Simulation summary

Nb$_2$Co$_3$Si Laves phase was studied in WC, where its density of electronic states g(E) within roughly 0.4 eV on either side of the Fermi level equals 1.132 states/eV per atom.
Within LDA+SOC, TaMo3Se8 in P-6m2 (+0.8% biaxial strain in the (0001) plane) is found to have a density of electronic states g(E) within roughly 0.4 eV on either side of the Fermi level of 0.202 states/eV per atom.
Within HSE06, Ir2RhSe8 in P-1 is found to have a density of electronic states g(E) within roughly 0.4 eV on either side of the Fermi level of 0.298 states/eV per atom.
Within LDA, Ca$_2$NiO$_3$F in P4/nmm (in the Sr$_2$NiO$_3$F lattice) is found to have a density of electronic states g(E) within roughly 0.4 eV on either side of the Fermi level of 0.426 states/eV per atom, a spin polarization P close to the Fermi level of -5.26 % and a maximum local spin moment of 0.646 μ_B.